DFT results

[DFT-PBEsol] Ga5Zr3(100) (space group Cmcm), d_slab = 8.8 Å: D(E) averaged from about 0.2 eV below to about 0.2 eV above EF = 0.565 states/eV per atom
[LAK] HgLi2Br4 (space group P-42m), neutral V_Br, 28-atom cell, μi = μi(pure element) (remark: doubtful: it includes the strain energy of another functional's geometry): E_form = 2.37 eV
[DFT-r2SCAN] Ti6Zr2Si7Ge (space group Cm), neutral V_Zr, 32-atom cell, μi = μi(pure element): E_form = 3.70 eV
[DFT-PBEsol] Bi4Sn3CdCu4 (space group P-43m): enthalpy of formation = 0.08 eV atom⁻¹
[DFT-HSE06] tetragonal perovskite potassium manganese fluoride (space group I4/mcm) (remark: not the ground state): magnetic moment per atom = 1.00 μB per atom
[BEEF-vdW] Ni9Mn2Sb (space group P4/mmm), Pb_Sb, 1-in-4 replacement: D(E) averaged from about 0.4 eV below to about 0.4 eV above EF = 0.918 states/eV per atom, spin polarisation in the vicinity of the Fermi level = -0.39 %, cell spin magnetic moment = 40.03 Bohr magnetons, largest single-site spin moment (m_max) = 3.282 Bohr magnetons
[HISS] NiRhMg2Sb2(010) (space group Ibam), d_slab = 6.2 Å: D(E) averaged from about 0.2 eV below to about 0.2 eV above EF = 0.514 states/eV per atom
[DFT-r2SCAN] RbAmCO5 (space group P63/mmc), Zr substituting for Am, 16.7% Zr: cell spin magnetic moment = 19 Bohr magnetons, largest single-site spin moment (m_max) = 3.384 Bohr magnetons
[DFT-PBEsol] TiVGe (space group P4/nmm), (001) surface, 14.0 Å film: D(E) averaged from about 0.2 eV below to about 0.2 eV above EF = 0.982 states/eV per atom, spin polarisation in the vicinity of the Fermi level = 27.66 %, largest single-site spin moment (m_max) = 0.558 Bohr magnetons
[PBEsol+DMFT] Fe7InN2 (space group Fm-3m), P substituting for N, 1 in 8: highest long-lived on-site d-electron moment in the paramagnetic (PM) phase = 2.733 Bohr magnetons, highest instantaneous on-site magnetic moment of the d electrons = 2.885 Bohr magnetons
[vdW-DF2] PdPt4Ti5(110) (space group P4/mmm), d_slab = 7.9 Å: E_vac − EF = 4.39 eV
[rev-vdW-DF2] SiO2 (silica) (space group P21/c), B_Si (site 3 of 4), 1-in-16 replacement: computed max. energy gap near EF = 5.342 eV, computed ε(lowest unoccupied) − ε(highest occupied) = 0.160 eV [experiment: undoped SiO2 (amorphous, fused silica): band gap 9.0 eV (298 K)]
[DFT-PBEsol] V2Gd2O7 (space group P-1) (remark: not the ground state): a = 6.698 Å, cell length b = 6.794 Å, c = 6.885 Å
[r²SCAN+D3(BJ)] TiSTe (space group P2/m), I_Te, 1-in-8 replacement: a = 6.203 Å, cell length b = 3.514 Å, c = 6.479 Å, doped-site bond distance d_avg, averaged over the 3 nearest neighbours = 2.856 Å, change in average atomic volume = 0.850 %
[PET-OMat-S (machine-learned potential)] Ga2Cu3Sc (space group P63/mmc), Ti_Sc, 1-in-6 replacement: ΔE_sub = 0.69 eV
[DFT (LDA)] Cu2Ti3O (space group P4132), neutral O_i, 24-atom host supercell: D(E) averaged from about 0.4 eV below to about 0.4 eV above EF = 0.855 states/eV per atom
[DFT-r2SCAN] B2NP (space group Pmc21), S substituting for P, 1 in 16: computed max. energy gap near EF = 1.212 eV, computed ε(lowest unoccupied) − ε(highest occupied) = 0.000 eV
[DFT-HSE06] Cu2Ag3Co(11-20) (space group P3m1), d_slab = 6.8 Å: E_vac − EF = 4.10 eV
[r²SCAN+D3(BJ)] Pt3TiSSe7 (space group Cm), neutral V_Pt (site 2 of 3), 24-atom cell, μi = μi(pure element): E_form = 3.21 eV
[HSE12s] Ag2K2GeS4(001) (space group Fddd), d_slab = 15.5 Å: EA = 2.45 eV
[DFT-PBEsol] Ni3Mo4 (space group Cmmm), Cr_Mo (15-fold site), 1-in-16 replacement: ΔE_sub = 0.58 eV
[DFT-r2SCAN] Ga3Zr2Mg3 (space group Pmmm): a = 4.038 Å, cell length b = 4.242 Å, c = 8.693 Å
[DFT-PBEsol] Cd4SSe2Te (space group Amm2): a = 4.320 Å, cell length b = 8.648 Å, c = 12.21 Å, theoretical density = 5.587 g/cm3, mean NN distance = 2.597 Å, mean Cd–neighbor distance (4 nearest neighbors) = 2.649 Å
[PBEsol+D3(BJ)] Al2PAs(100) (space group Pmn21), d_slab = 5.9 Å: EA = 4.37 eV